DFT results

DD-PBE0 on HSE06 geometries predicts that Y on Al's site next to interstitial N in wurtzite AlN (P63mc) (charge +1, spin 1, about C1 symmetry, nucleus: N with 1 N at 1.25 Å, 2 Al at 1.88 to 1.95 Å and 1 Y at 2.39 Å, part of the defect, 1.25 Å from the atom with the most spin) has an isotropic hyperfine parameter A_iso of ¹⁴N of 7.42 MHz, a nitrogen-14 anisotropic hyperfine parameter (A∥ − a)/2 of -9.57 MHz, a quadrupolar coupling constant C_Q for nitrogen-14 of 1.09 MHz and an atomic spin population (Voronoi partitioning) of 0.685 electrons.